Co3 Nb2 Ru3 (P-4m2, no. 115); PET-OMat-S (machine-learned potential); lowest zone-center optical phonon frequency (negative if imaginary) 131.0 1/cm